| formula | system | theory | remark | change in apparent activation energy relative to the clean surface, both measured from the gas phase [eV] |
|---|---|---|---|---|
| N2O* dissociation to NO* + N* on C6H6/Mo(110) with 1.7 C6H6 species/nm² | surface cell area 1.75 nm² | RPBE//rev-vdW-DF2 | the barrier may be too high, as the path starts above the reactants' lowest state; the layer rearranges into a higher form than its reference, and a lower one may exist; a lower path, on which other bonds change too, may exist; the clean surface's cell may differ in width; the clean surface's value is doubtful | 0.26 |
| dissociation of adsorbed (CH3)2NNH2 to adsorbed N(CH3)2 and NH2 on the Ru(0001) surface with C2H5 preadsorbed at a coverage of 4.9 nm⁻² | surface cell area 1.02 nm² | RPBE//rev-vdW-DF2 | the layer has a lower arrangement that the search missed; the barrier may be too high, as the path starts above the reactants' lowest state; the search may have missed a lower arrangement of the layer | 1.76 |
| reaction Rh(EtCp)(cod)* → Rh(cyclo[CCH2CH2CHCHCH2CH2CH])(EtCp)* + H* on Rh(211) precovered with 7.9 NH per nm² | 1.78 nm² cell, cod: 1,5-cyclooctadiene | optB88-vdW//rev-vdW-DF2 | the same calculation in rev-vdW-DF2 missed its lab check on clean surfaces' barriers; it binds differently on the clean surface | 2.14 |
| reaction Ir(MeCp)(cod)* → Ir(cod)* + (MeCp)* on Ir(111) precovered with 7.4 O per nm² | 1.61 nm² cell, cod: 1,5-cyclooctadiene | optB88-vdW//rev-vdW-DF2 | the same calculation in rev-vdW-DF2 missed its lab check on clean surfaces' barriers; DFT didn't follow the whole path; it binds differently on the clean surface; the clean surface's value is doubtful | 0.36 |